First-principles data

Task: estimate the CCSD(T)//ωB97X-D3(BJ) result for the gas-phase dissociation BMe2(NMe3) → BMe(NMe3) + CH3 (remark: not checked against measurements).
Answer: 0 K bond dissociation energy 3.61 eV